DFT results

Formula & Symmetry & System & Method & Result \\
\hline
monoclinic ordered YNiAl$_{0.5}$Ga$_{1.5}$ & Cm, No. 8 & - & MACE-MPA-0 (machine-learned potential) & Hill-averaged shear modulus G$_H$ 45.15 GPa; Young's modulus (Voigt–Reuss–Hill average) 114.4 GPa; ω$_{max}$(Γ) of the simulation cell 293.8 cm-1; E$_{mix}$ (ref. YNiGa$_2$ and YNiAl$_2$, both Cmcm) 2.356 meV/atom; Voigt-Reuss-Hill Poisson ratio ν$_{VRH}$ 0.267; longitudinal sound speed in the polycrystalline material 4.747 km/s \\
Cs2AuBr7 & I4/mmm & - & DFT (r2SCAN) & electron effective mass 0.40 m0 \\
(10$\bar{1}$0) hexagonal Sr$_6$PtBi$_2$ surface & P$\bar{6}$2m, No. 189 & d$_{slab}$ = 7.6 Å & DFT (PBEsol) & E$_{vac}$ − E$_F$ 2.70 eV \\
(10$\bar{1}$1) hexagonal NbCu$_2$ surface & P6/mmm, No. 191 & d$_{slab}$ = 10.5 Å & N12 & average DOS within approximately ±0.2 eV of the Fermi level 0.477 states/eV per atom \\
LiScPdGe & F-43m & Lu substituting for Sc, 25% Lu & WC & calculated max. energy gap near E$_F$ 0.593 eV; calculated energy of the lowest unoccupied state relative to the highest occupied state 0.593 eV \\
Mn4Co5Ga & P4/mmm & - & DFT (PBEsol) & average DOS within approximately ±0.4 eV of the Fermi level 0.799 states/eV per atom; spin polarization near the Fermi level 71.19 %; maximum local spin moment 2.729 μ_B \\
monoclinic Ga$_6$PSb$_5$ & C2, No. 5 & - & DFT (PBEsol) & aggregate shear-wave velocity V$_S$ 2.493 km/s; Debye temperature from elastic constants 274.9 K \\
(100) monoclinic Ca$_2$Au$_2$Al surface & C2/c, No. 15 & d$_{slab}$ = 14.8 Å & r²SCAN-L & E$_{vac}$ − E$_F$ 2.65 eV \\
Ge2ZrF8 & C2/m & sheet, 1 layer & vdW-DF2 & formation energy -3.07 eV atom⁻¹ \\
monoclinic Bi$_3$SeS$_3$ & P2$_1$/m, No. 11 & $\mathrm{As_{Se}}$ center, 1 of 4 replaced & DFT (r2SCAN) & lattice parameter a 8.752 Å; cell length b 4.031 Å; cell parameter along the c axis 11.48 Å; ⟨d$_{NN}$⟩ (dopant site, 6-fold coordination) 3.011 Å; change in cell volume per atom 0.352 % \\
YAgSSe & R-3m & - & DFT (r2SCAN) & electron effective mass 0.34 m0 \\
tetragonal Mg$_3$YPd$_4$ & P4/mmm, No. 123 & $\mathrm{Sc_{Y}}$ center, 1 of 4 replaced & DFT (PBEsol) & energy of substitution -0.19 eV \\